We ran HSE06 on a sheet of Zr2TiPdTe8 and found that its ionization energy is 4.85 eV.

When S-site Br (Br_S) (site 2 of 3) in ordered W0.5Mo0.5S1.5Se0.5 (space group P-3m1) (1 in 18) is calculated with B3LYP (remark: doubtful), the cell spin magnetic moment is 0.500 μB and the highest spin moment of any atom is 0.087 μB.

When Si substituting for Al (site 3 of 4) in NiCu3Al2 (space group P3m1) (6.25% Si) is calculated with r2SCAN, the lattice parameter a is 2.655 Å, the unit cell dimension c is 24.41 Å, the ⟨d⟩ from the doped site to its 12 NNs is 2.663 Å and the lattice volume change on a per-atom basis is -0.351 %.

When Hf-site Ti (Ti_Hf) in MgHfFe4 (space group F-43m) (1 in 4) is calculated with PBEsol+DMFT, the largest paramagnetic-state d-shell local moment at long times is 1.233 μB and the max. instantaneous d moment is 2.112 μB.